We ran DFT-r2SCAN on DyRhH$_2$ (space group P4/mmm) and found that its enthalpy of formation is -0.7 eV per atom.
When (H$_3$O)$_4$HfTaF$_{12}$ (space group P$\bar{1}$) is calculated with r2SCAN+rVV10 (remark: the magnetic order is undecided), the magnetization M is 0.0 μB/atom.